First-principles data

When cubic CaZn7O12 [No. 204] (using the CaMn7O12 cell parameters) is calculated with PBEsol, the power reflection coefficient at 589 nm is 65.06 %, the n at 589 nm is 0.937, the 589 nm extinction coefficient is 2.641, the n at 193 nm is 1.751 and the 193 nm extinction coefficient is 0.363. We ran HSE06+D3(BJ) on monoclinic C8H18N2Te4 [No. 12] (at 1 GPa) (remark: without LO-TO splitting) and found that its maximum zone-center phonon frequency (no LO-TO splitting) is 3158 cm⁻¹. When TiNbSi4 [C2/m] is calculated with MGGAC, the DOS within ~0.4 eV of E_F is 0.375 states/eV per atom. We ran rVV10+U on tetragonal Cd4MnS4Se [No. 82] (magnetic ordering: ferromagnetic) and found that its largest single-site spin moment (m_max) is 4.504 μB. We ran QSGW on Al2PbZrO6 [R3] and found that its strong optical absorption onset E_onset at 10 μm⁻¹ is 5.909 eV, its power reflection coefficient at 589 nm is 11.86 %, its n at 589 nm is 2.051, its 589 nm extinction coefficient is 0.000, its n at 193 nm is 2.408 and its 193 nm extinction coefficient is 0.345. We ran MACE-MPA-0 (machine-learned potential) on hexagonal Hf3RhCo2Al3 [No. 189] and found that its lowest optical-branch frequency at the BZ center (negative for an imaginary mode) is 79.24 cm⁻¹. We ran SCAN+rVV10 on orthorhombic Sc2S2Se [No. 71] (shear strain of +3% between the [001] and [100] directions) and found that its E_strained − E_unstrained is 2.719 meV atom⁻¹ and its shear component of the stress tensor is 1.316 GPa. We ran HSE06 on monoclinic ordered Hf0.5Zr0.5Mo2O8 [No. 5] and found that its strong optical absorption onset E_onset at 10 μm⁻¹ is 4.711 eV, its power reflection coefficient at 589 nm is 14.69 %, its n at 589 nm is 2.243, its 589 nm extinction coefficient is 0.000, its n at 193 nm is 2.373 and its 193 nm extinction coefficient is 1.520. We ran PET-OMat-S (machine-learned potential) on tetragonal Gd2Ni2In [No. 127] and found that its c44 is 35.87 GPa, its isotropic Poisson ratio (VRH) is 0.318, its v_L (polycrystal) is 3.693 km/s, its polycrystalline transverse sound velocity is 1.909 km/s and its θ_D from elastic constants is 231.9 K. We ran HSE06 on trigonal WPt2S4Se2 [No. 156] (remark: doubtful: it includes the strain energy of another functional's geometry) and found that its ΔE_f is -0.4 eV per atom. When rhombohedral NiCu5 [No. 155] is calculated with PBEsol, the atomic volume is 11 Å³/atom. When InAlPAs [P3m1] (-3% uniaxial strain along [1-100]) is calculated with r2SCAN+D3(BJ), the directionally averaged hole effective mass (harmonic mean) is 0.243 m₀, the E_strained − E_unstrained is 6.984 meV atom⁻¹ and the longitudinal stress in uniaxial tension (+) or compression (−) is -3.056 GPa.